First-principles data

- O vacancy near the amorphous SiO2/β-Ga2O3(-201) interface, site in the amorphous SiO2 film, 3.0 Å off interface 1, CN = 2 (Si): HISS (remark: one site in one model; shallow levels aren't counted) stable charge with the Fermi level at the VBM of β-Ga2O3 2 e, stable charge with the Fermi level at the CBM of β-Ga2O3 0.00 e
- O vacancy near the amorphous Al2O3/β-Ga2O3(-201) interface, site in the amorphous Al2O3 film, 1.4 Å off interface 1, CN = 3 (Al): r²SCAN (remark: one site in one model; shallow levels aren't counted; a lower structure may be missing) stable charge with the Fermi level at the VBM of β-Ga2O3 2 e, stable charge with the Fermi level at the CBM of β-Ga2O3 0.00 e